- clean Si(001)-2×1, reaction GeCl2(g) → GeCl2* (addition to dangling bonds; the Ge atom bridges the two sites) at neighbouring atoms of two dimers in one row (bare Si and bare Si), 2.36 nm² cell: r2SCAN+rVV10 (remark: a state with two lone dangling bonds may have a lower, spin-polarized form) zero-point correction to the reaction energy (from the separated reactants to the product) 0.05 eV